Computed values

Ta2O5 (Cmmm), (010) surface, 6.6 Å film by HSE06@PBE → electron affinity 3.12 eV [expt.: Ta2O5 (phase not stated): electron affinity = 3.3 eV]
CdZn2O3 (R3) by r2SCAN → lattice constant a 5.817 Å, lattice constant c 16.29 Å, density 6.076 g/cm³, mean distance to the nearest neighbour 2.005 Å, mean distance from Zn to its 4 nearest neighbours 1.997 Å
monoclinic NbO<sub>8</sub>ScTaY (P2, no. 3) by r2SCAN+D3(BJ)-ATM (remark: doubtful) → mean electron effective mass 2.65 electron masses
trigonal MgO<sub>2</sub>Zn(11-20) surface (P3m1, no. 156), 8.2 Å thick film by r2SCAN → ionization potential 5.87 eV
gamma-InSe (R3m, no. 160), substitutional Cd impurity at the In site (Cd<sub>In</sub>) (site 1 of 2), on 1 of 14 sublattice sites by r2SCAN+D3(BJ)-ATM → substitution energy 0.87 eV
orthorhombic HfPtSi (Pnma, no. 62), neutral vacancy on the Hf sublattice (V<sub>Hf</sub>), pure-element reservoirs, 24-atom supercell by PET-MAD-S 1.6+D3(BJ) (machine-learned potential) → formation energy 3.79 eV
epsilon-Ag<sub>3</sub>Sn(100) surface, 12.2 Å thick film by r2SCAN+rVV10 → work function 4.53 eV
monoclinic Pt<sub>2</sub>Se<sub>3</sub>Te<sub>3</sub>Zr (Cm, no. 8) by r2SCAN+rVV10 → density of states within about 0.2 eV of the Fermi level 0.171 states/eV per atom